Compound	Symmetry	Functional	Volume per atom [A^3/atom]
hexagonal BaAuP	P63/mmc	DFT-r2SCAN	25.8
TiAlGe	Cmcm	DFT-r2SCAN	15.7
tetragonal Cd2GeSiAs4	I-4	r²SCAN+rVV10	24.3
rhombohedral Nb3O	R-3c	r²SCANh	14.8
GdAuTe2	C2/m	DFT-r2SCAN	31.8
orthorhombic Pd7Se4	P21212	r²SCAN+rVV10	17.3
hexagonal Ni4InSb	P-6m2	DFT-r2SCAN	13.6
LiCrGeO4	P4122	DFT-r2SCAN	9.8
hexagonal ordered GaSe0.5S0.5	P-6m2	r²SCAN+rVV10	23.0
Y7Ni2Te2	Imm2	DFT-r2SCAN	26.7
La2Hf2O7 pyrochlore	-	DFT-PBEsol	14.0
Bi3ScO6	Ia-3	DFT-r2SCAN	15.8